Simulation summary

Compound & Symmetry & System & Method & Remark & Result \\
\hline
HfSSe & - & neutral Se-site vacancy (V$_{Se}$) in a sheet, simulation box of 36 atoms & PBEsol & doubtful & net spin magnetic moment per cell 0.453 μB; maximum atom-resolved spin moment 0.035 μB \\
rhombohedral RuRh & R$\bar{3}$m & - & PBE & - & a-axis length 2.692 Å; lattice constant c 13.29 Å; density 12.18 g cm⁻³; nearest-neighbor distance averaged over all atoms 2.692 Å; shortest interatomic distance 2.692 Å \\